Simulation summary

With rev-vdW-DF2, we obtain for InCuZr in P63mc, #186 (lattice fixed to that of ZrAuIn) a density of states within about 0.2 eV of the Fermi energy of 0.367 states/eV per atom.